First-principles data

r²SCAN+rVV10 gives the reaction Si-O + H2 → Si-H + H-O of one molecule with one Si-O bond in glassy La2Si2O7 (reaction at Si in 4-fold O coordination, cleaving a representative 1.61 Å bond to O that is linked to 1 Si and 2 La at 100° and 143° to the cleaved bond) (remark: barely checked against measurements; a learned potential made the glass; probably about 0.2 eV too low, to judge by coupled cluster on molecules; the search is unsure in glasses with a metal; includes the molecule's move from another atom, where it may react more easily; the attacked bond doesn't fully break) an energy barrier relative to the most stable pre-reaction complex at the bond of 1.72 eV.
rev-vdW-DF2//r²SCAN+rVV10 gives the reaction O-Co(C5H5)* + H2O → O-Co(OH)* + CpH (co-reactant's ligand exchange; following O-H* + CoCp2 → O-Co(C5H5)* + CpH; the grafted Co is bonded to two O of the surface) on hydroxylated monoclinic-phase HfO2 (-111), OH site density 2.3 per nm² terminal plus 2.3 per nm² bridging (A = 1.31 nm² per surface cell) (remark: r2SCAN+rVV10 missed its lab check on barriers; a spin crossing wasn't calculated; the barrier may be largely the molecule's release from another site) an activation barrier relative to the adsorbed state of 1.11 eV, an E_TS − E(separated reactants) of -0.06 eV, a reverse barrier height with respect to the products in their adsorbed state of 0.62 eV and an effective energy barrier including the desorption step (largest climb from any state to any later state) of 2.15 eV.
rev-vdW-DF2//r²SCAN+rVV10 gives the reaction O-H* + (O)2BCl* → (O)3B* + HCl (later ligand exchange; following O-H* + BCl3 → O-BCl2* + HCl and then O-H* + O-BCl2* → (O)2BCl* + HCl; the grafted B is bonded to two O and one OH of the surface) on hydroxylated α-Al2O3(0001) with 15.3 bridging OH/nm² (A = 1.37 nm² per surface cell) (remark: r2SCAN+rVV10 missed its lab check on barriers) an E_a of 0.19 eV, a reverse barrier height with respect to the products in their adsorbed state of 0.40 eV and an effective energy barrier including the desorption step (largest climb from any state to any later state) of 0.49 eV.
r²SCAN+rVV10 predicts that the etch step (*Si)SiF3 + F(g) → *Si• + SiF4(g) (F• breaking the last Si-Si back bond) on mono-H-terminated Si(111), one H per top-layer Si (surface area of 1.15 nm² per cell) (remark: this method missed its lab check on barriers; no saddle was found; semilocal DFT tends to lower or remove radicals' barriers) has an E_a from the initial state of the path of 0.00 eV.
ωB97M-V//r²SCAN+rVV10 gives the reaction AlMe2* → AlMe* + Me* (further dissociation; following AlMe3 → AlMe2* + Me*; the grafted Al is bonded to two O of the surface) on bare anatase TiO2(101) (1.16 nm² cell) (remark: not checked against measurements) an E_a of 0.56 eV and an energy barrier of the reverse step of 0.11 eV.
r²SCAN+rVV10 gives the reaction O-AlEt2* + N2H4 → O-AlEt(NHNH2)* + C2H6 (co-reactant's ligand exchange; following O-H* + AlEt3 → O-AlEt2* + C2H6; the grafted Al is bonded to one O and one OH of the surface) on α-cristobalite SiO2(101) with 4.9 single silanols per nm² (1.63 nm² cell) (remark: this method missed its lab check on barriers) an energy barrier relative to the adsorbed reactants of 0.74 eV, a barrier height measured from the separated reactants of -0.46 eV and a back-reaction barrier from the surface-bound products of 0.49 eV.
rev-vdW-DF2//r²SCAN+rVV10 gives the reaction H2O(g) → OH* + H* (dissociative adsorption; OH goes to the Ge atom and H to the Sn atom) at the two atoms of one dimer (bare Ge and bare Sn) on clean Ge(001)-2x1 (A = 2.56 nm² per surface cell) (remark: r2SCAN+rVV10 missed its lab check on barriers) an activation barrier relative to the adsorbed state of 1.21 eV, an E_TS − E(separated reactants) of 0.70 eV and an energy barrier of the reverse step of 1.22 eV.
HSE06-D3(BJ)//r²SCAN+rVV10 gives the reaction PHC(CH3)3* → PH* + H* + CH2C(CH3)2(g) (β-hydride elimination; the group's β H atom goes to a surface As atom that is three or more bonds from its site) at two bonded surface atoms (Ga-PHC(CH3)3 and As-H) on otherwise unpassivated GaAs(110) surface (A = 1.35 nm² per surface cell) (remark: not checked against measurements; a higher saddle may lie on the way) an E_a of 2.62 eV and an activation energy of the reverse reaction starting from an intermediate of 1.32 eV.